Computed values

Formula	Space group	System	Theory	Result
monoclinic HgCdTe2	Cm	(31-3) surface, HgCdTe2 termination above HgCdTe2, from the bulk band edges	r2SCAN+rVV10	electron affinity χ 4.86 eV
orthorhombic NbCoP	Pnma	(210) surface, P termination above Nb	DFT-r2SCAN	vertical relaxation of surface phosphorus (negative towards the centre of the slab) 0.01 Å